DFT results

Crystal; Space group; Case; Theory; Remark; Result
CuW3; #225; -; DFT-LDA; doubtful; avg. Fermi velocity vF 2.627 10⁵ m/s
tellurium; #51; -; PW91; doubtful; avg. Fermi velocity vF 11.14 10⁵ m/s
MoW3; #225; fixed Nb3Mo cell; GGA-PBEsol; doubtful; avg. Fermi velocity vF 4.939 10⁵ m/s
tantalum(III) nitride; #225; fixed ZrN cell; GGA-PBEsol; doubtful; avg. Fermi velocity vF 8.606 10⁵ m/s
vanadium(IV) selenide; #164; fixed SnSe2 cell; DFT-LDA; doubtful; avg. Fermi velocity vF 1.523 10⁵ m/s
AlW3; Fm-3m; -; RPBE; doubtful; avg. Fermi velocity vF 4.370 10⁵ m/s
hafnium(II) hydride; #139; fixed TiH2 cell; WC; doubtful; avg. Fermi velocity vF 4.548 10⁵ m/s
TaNbC; #156; under biaxial strain of +3% in the (11-20) plane; r2SCAN meta-GGA; doubtful; avg. Fermi velocity vF 3.068 10⁵ m/s
hcp Ir; P63/mmc; -1% biaxial strain in the (0001) plane; r2SCAN meta-GGA; doubtful; avg. Fermi velocity vF 5.651 10⁵ m/s
AgTaP2; #166; -; GGA-PBE; -; avg. Fermi velocity vF 3.967 10⁵ m/s
hcp elemental tantalum; -; -; DFT-LDA; doubtful; avg. Fermi velocity vF 4.873 10⁵ m/s
B2 WMo; Pm-3m; -; AM05; doubtful; avg. Fermi velocity vF 5.917 10⁵ m/s
CdSnS2; #99; -; GGA-PBEsol; -; avg. Fermi velocity vF 3.970 10⁵ m/s
AgCuAl2; #160; -; r2SCAN meta-GGA; doubtful; avg. Fermi velocity vF 8.527 10⁵ m/s
CuAsTe2; R-3m; -; r2SCAN meta-GGA; doubtful; avg. Fermi velocity vF 8.176 10⁵ m/s
CuInAg; #107; fixed CuInSn cell; GGA-PBE; doubtful; avg. Fermi velocity vF 10.83 10⁵ m/s
CsCl-type RhMg; -; -; GGA-PBEsol; doubtful; avg. Fermi velocity vF 5.851 10⁵ m/s
AlSi3; #187; -; GGA-PBE; doubtful; avg. Fermi velocity vF 12.36 10⁵ m/s
NiCu; #65; -; GGA-PBEsol; -; "avg. Fermi velocity vF 3.344 10⁵ m/s; total energy with respect to the P4/mmm structure 17.14 meV atom⁻¹"
EuGeN2; #156; -; r2SCAN meta-GGA; -; "avg. Fermi velocity vF 1.344 10⁵ m/s; maximum local spin moment 6.328 μB"
CoAg; Pm-3m; -; GGA-PBEsol; doubtful; avg. Fermi velocity vF 3.027 10⁵ m/s
FeCoCu; #156; fixed FeCoPt cell; GGA-PBEsol; -; avg. Fermi velocity vF 2.167 10⁵ m/s
InGaNSb; P3m1; on the lattice of InAlNSb; r2SCAN meta-GGA; doubtful; avg. Fermi velocity vF 4.359 10⁵ m/s
zirconium(III) nitride; #194; -; GGA-PBEsol; doubtful; avg. Fermi velocity vF 4.797 10⁵ m/s
fcc elemental cadmium; -; -; DFT-LDA; doubtful; avg. Fermi velocity vF 14.43 10⁵ m/s
niobium monophosphide; #194; initialized in the wurtzite phase; GGA-PBEsol; doubtful; avg. Fermi velocity vF 4.314 10⁵ m/s
cobalt monoaluminide; #166; fixed AgAl cell; GGA-PBE; doubtful; avg. Fermi velocity vF 2.432 10⁵ m/s
L1₂-ordered Pt3Ag; -; -; SCAN; doubtful; avg. Fermi velocity vF 4.327 10⁵ m/s
InBSb2; R3m; at 2 GPa; r2SCAN+D3(BJ); -; avg. Fermi velocity vF 8.005 10⁵ m/s
InAl2; #139; -; DFT-LDA; doubtful; avg. Fermi velocity vF 11.58 10⁵ m/s
Au3In; #164; -; GGA-PBEsol; doubtful; avg. Fermi velocity vF 8.249 10⁵ m/s
PtAu; #187; under biaxial strain of +1.5% in the (0001) plane; GGA-PBEsol; -; "avg. Fermi velocity vF 6.559 10⁵ m/s; avg. in-plane stress (+ = tension) 5.056 GPa"